Compound & Symmetry & Theory & Result \\
\hline
hexagonal V$_{3}$Cr$_{3}$BP$_{2}$ & P$\bar{6}$2m & r2SCAN & largest atomic moment 0.19 μB; magnetisation 0.01 T; size of the spin polarisation at Fermi level 30 % \\
tetragonal MnGe$_{2}$F$_{6}$ & P4$_{2}$/m & r2SCAN+U & largest atomic moment 4.28 μB; magnetisation 0.00 T; lead of parallel spins over the best other order -1 meV per magnetic atom \\